Computed values

[evGW@r²SCAN] LiZn2ScO4 [Aem2, no. 39]: calculated band gap = 5.49 eV
[DFT-LDA] GaAlBSb3 [Cm]: calculated band gap = 0.19 eV